Calculated properties

Mn7O48P12Sn (P1); r2SCAN+U; volume per atom: 11.5 Å³/atom
Ca3LaNP2 (Immm); r2SCAN; volume per atom: 23.9 Å³/atom
AgSc2Sn3 (C2/c); r2SCAN; volume per atom: 22.3 Å³/atom
LaNbSi (I4/mmm); r2SCAN; volume per atom: 23.2 Å³/atom
CaHf3Se8Ti (R-3m); r2SCAN+rVV10; volume per atom: 25.3 Å³/atom
CsRb2Se4V (I-42m); r2SCAN+rVV10; volume per atom: 35.3 Å³/atom
NbTe6Ti2 (C2/m); r2SCAN+rVV10; volume per atom: 28.0 Å³/atom
AgIn3La2 (P3m1); r2SCAN; volume per atom: 27.9 Å³/atom
Fe2MoO9Sr3 (P-3m1); r2SCAN+U; volume per atom: 12.3 Å³/atom
C30H18N6O4S12 (P-1); r2SCAN+rVV10; volume per atom: 12.2 Å³/atom
yttrium disulfide (YS2) (Pnma); r2SCAN; volume per atom: 20.2 Å³/atom
Ni3PtSc4 (R-3m); r2SCAN; volume per atom: 16.1 Å³/atom